First-principles data

Crystal, Symmetry, Theory, Remark, "Mixing enthalpy (reference states: Pt and Au, both in space group Fm-3m) [meV atom⁻¹]"
cubic Pt3Au, No. 221, PBE, doubtful: it includes the strain energy of another functional's geometry, 69.14
L12 PtAu3, No. 221, r2SCAN, doubtful: it includes the strain energy of another functional's geometry, 36.35